First-principles data

When Cs2CaSnO4 (cesium calcium tin oxide) in I-4 is calculated with DD-r2SCANH with spin-orbit coupling, the calculated electronic band gap is 6.12 eV.
We ran DFT-r2SCAN on Na3O(NO2) in Amm2 and found that its calculated electronic band gap is 1.07 eV.
We ran DD-r2SCANH with spin-orbit coupling on Tl2MoO2F4 in Cm and found that its calculated electronic band gap is 5.26 eV.
When PtHf2N2I4 in C2/m is calculated with DD-r2SCANH with spin-orbit coupling, the calculated electronic band gap is 2.09 eV.
When the Ac-Cu-Tl compound AcCuTl in P-6m2 is calculated with DFT-PBE, the calculated electronic band gap is 0.00 eV.
We ran DFT-r2SCAN on Ba3HfSb2O9 in P3m1 and found that its calculated electronic band gap is 2.18 eV.
When LiAuSe (lithium gold selenide) in Cmcm is calculated with DFT-HSE06, the calculated electronic band gap is 2.36 eV.
When FeSeS in Pmn21 is calculated with DFT-r2SCAN, the calculated electronic band gap is 1.00 eV.
We ran DFT-r2SCAN on LaCuTeS in P21/c and found that its calculated electronic band gap is 0.68 eV.
We ran r2SCAN+rVV10 on K2NaInP2 (potassium sodium indium phosphide) in Ibam and found that its calculated electronic band gap is 1.59 eV.
We ran DFT-PBEsol on ReZn in P-6m2 and found that its calculated electronic band gap is 0.00 eV.
When Ga3AsP2 in Imm2 is calculated with DFT-HSE06, the calculated electronic band gap is 2.11 eV.
When Mg2PtO4 (magnesium platinum oxide) in Imma is calculated with DFT-HSE06, the calculated electronic band gap is 2.90 eV.
When BaMg2Sb2 (barium magnesium antimonide) in P-3m1 is calculated with DFT-HSE06, the calculated electronic band gap is 1.37 eV.
We ran DD-r2SCANH with spin-orbit coupling on LiLuO2 (lithium lutetium oxide) in I41/amd and found that its calculated electronic band gap is 7.18 eV.
When the Ti-Mo-Ga compound Ti2MoGa in Fm-3m is calculated with r2SCANh, the calculated electronic band gap is 0.00 eV.
We ran DFT-r2SCAN on molybdenum dichloride dioxide (MoO2Cl2) in Pna21 and found that its calculated electronic band gap is 2.71 eV.
We ran DD-RSH-CAM with spin-orbit coupling on RbAgTe (rubidium silver telluride) in P63/mmc and found that its calculated electronic band gap is 1.67 eV.
We ran DFT-HSE06 on Cs2NiO2 in I4/mmm and found that its calculated electronic band gap is 4.19 eV.
When Sr3PbO4 (strontium lead oxide) in R3m is calculated with DFT-r2SCAN, the calculated electronic band gap is 2.35 eV.
When the Sc-Nb compound Sc2Nb3 in I4/mmm is calculated with DFT-PBE, the calculated electronic band gap is 0.00 eV.
When ordered CsI1.5Br0.5 in C2/m is calculated with DFT-HSE06, the calculated electronic band gap is 2.52 eV.
When CaCdPCl in P-3m1 is calculated with DFT-HSE06, the calculated electronic band gap is 2.41 eV.
We ran DFT-HSE06 on NaLi2Sb (sodium lithium antimonide) in Imm2 and found that its calculated electronic band gap is 1.18 eV.